DFT results

wurtzite ZnTe (P63mc), (11-20) surface, 4.3 Å film / PBEsol / EA 2.87 eV; vs lab value: ZnTe (cubic, F-43m): electron affinity 3.53 eV (298 K)